## monoclinic TcMo3O11 (space group Cm, #8)
r²SCAN+U results
stabilisation of the most favourable collinear or non-collinear magnetic structure with respect to FM: 166 meV per magnetic atom

## Mn4SiB2 (space group Cmmm)
DFT-r2SCAN results
stabilisation of the most favourable collinear or non-collinear magnetic structure with respect to FM: 11 meV per magnetic atom